Computed values

## monoclinic MnSn2O2Br2 (C2/m, no. 12)
r2SCAN+U+rVV10 results
mean spins with what they induce (Mn): 5 μB

## hexagonal YMg4Ag (P-62m, no. 189)
r2SCAN meta-GGA results
field gradient Vzz (Y): 1.97 ×10²¹ V/m²
field gradient's asymmetry (Y): 0.10

## GeO (Imm2)
r2SCAN+rVV10 results
quadrupole coupling size (O): 5.33 MHz
highest NQR line (O): 1.59 MHz

## La2Ce3AcN6 (C2/m)
r2SCAN meta-GGA results
mean Bader charge (La): 1.69 e
mean Bader charge (Ce): 1.86 e
mean Bader charge (Ac): 1.78 e
mean Bader charge (N): -1.79 e

## monoclinic Ac2Hg3O6 (C2/m, no. 12)
r2SCAN meta-GGA results
mean electron effective mass: 0.53 m_e

## monoclinic RbNaBeCl4 (P21/m, no. 11)
r2SCAN+rVV10 results
volume: 24 Å³/atom

## tetragonal TiVSb (I4/mmm, no. 139)
r2SCAN meta-GGA results
largest spin moment within a sphere: 1.02 μB
mean spin splitting in the top 1 eV of filled states: 0.169 eV
mean spin splitting in the bottom 1 eV of empty states: 0.17 eV
largest spin polarisation of a current: 7 %

## orthorhombic Ca2AgCoF8 (Cmmm, no. 65)
r2SCAN+U results
states at the Fermi level: 0.14 per eV per atom

## orthorhombic CaCu6Sn6 (Immm, no. 71)
r2SCAN meta-GGA results
volume: 18 Å³/atom

## tetragonal LaMg8Ni4 (I4/mmm, no. 139)
r2SCAN meta-GGA results
width of hyperbolic range: 0.00 eV
mean interband ε2 from 800 to 2500 nm: 47

## monoclinic Ca2Rh2As (C2/c, no. 15)
r2SCAN meta-GGA results
formation energy: -0.8 eV/atom

## Mg5Au2Zn (Pbam)
r2SCAN meta-GGA results
absorption of a small sphere in water (400 to 700 nm): 11 μm²/μm³
absorption of a small sphere in water (700 to 1350 nm): 1.8 μm²/μm³